B2GP-PLYP-D3(BJ)//ωB97X-D3(BJ) run on gaseous PtOBr2, name: dibromooxoplatinum (remark: the singlet is spin-contaminated, so the true gap may differ much; a ground state's spin is unsure) finished: E_el(S = 0) − E_el(S = 1) = -0.18 eV